Calculated properties

* TiRuCl6 [Fdd2]: r²SCAN+U cell volume per atom 22.0 Å3/atom
* K2BiF7 [P21/c, no. 14]: HSE06 cell volume per atom 17.0 Å3/atom
* Zn3AsTe2 [P1]: r²SCAN+rVV10 cell volume per atom 25.1 Å3/atom
* Ti3BO [Cmcm, no. 63]: r²SCAN cell volume per atom 11.5 Å3/atom